Computed values

1. TiV₂O₄ (Fd-3m): r2SCAN+U (remark: without LO-TO splitting) top zone-centre optical mode 696 cm⁻¹
2. Ga₂SiTe (I-42d): HSE06 phonon thermal conductivity κph at room temperature in the best heat-conducting direction, calculated with HSE06 11.69 W/(m·K)
3. InMo₄O₆(310) (P4/mbm): r2SCAN surface formation energy 1.4 J/m2
4. Zr₄CuP (P4/mcc): r2SCAN r2SCAN electron-phonon resistivity at room temperature in the lowest-resistivity direction, including any SOC correction 42.93 μΩ cm
5. Ga₂GeO₅ (P-1): HSE06 V/N 11 Å³ per atom
6. Y2Mg3Zn3 (R3m): r2SCAN compression modulus 58 GPa
7. AgAlGeTe₄ (I-4): HSE06 calculated bandgap energy 1.1 eV
8. Mg₂V₃O₈ (P6₃mc): r2SCAN+U with independent particles and r2SCAN+U's gap, at long wavelengths long-wavelength birefringence in the independent-particle approximation 0.557, index of refraction n(λ → ∞) at the independent-particle level 2.53
9. Rb₃Au₃P₂ (R-3m): r2SCAN+rVV10 calculated minimum vertical gap between the valence and conduction bands 1.51 eV
10. LuNi₂O₄ (Fd-3m): r2SCAN mass per unit volume 7.56 g/cm³, energy above the convex hull of competing phases 160 meV/atom, cohesive energy Ec 5.53 eV/atom, N(EF) 0.53 per eV per atom
11. rocksalt vanadium carbide (Fm-3m): phonons alone in r2SCAN, at 300 K electron λ_mfp (300 K, r2SCAN) 1.9 nm
12. HfMo₂O₈ (hafnium molybdate) (P-3m1): r2SCAN+rVV10 energy separation to the next conduction band at the CBM 0.00 eV, smallest separation ΔE_min to the next band for near-edge hole states 0.00 eV, smallest principal effective mass of holes 3.90 m_0, largest principal effective mass of holes 4.64 m_0, energy separation between the VBM and the opposite-spin valence band edge 0.00 eV, splitting between the top two valence bands at the VBM 0.23 eV